Compound & Method & Barrier height Φ$_{Bn}$ [eV] \\
\hline
AgMg(110) on MgSiN$_2$(100) & r2SCAN+rVV10 with HSE06 band edges & 3.32 \\